| Formula | Symmetry | Functional | Maximum ρλ over the transport axes [×10⁻¹⁶ Ω m²] |
|---|---|---|---|
| orthorhombic CrMo3 | Cmmm, orthorhombic | DFT-r2SCAN | 18.4 |
| triclinic SnAu4Sb | P1, triclinic | DFT-r2SCAN | 16.3 |
| Sc5Ga2As | Amm2 | DFT-r2SCAN | 93.1 |
| orthorhombic Au6Pd5Hf | Immm, orthorhombic | DFT-r2SCAN | 16.8 |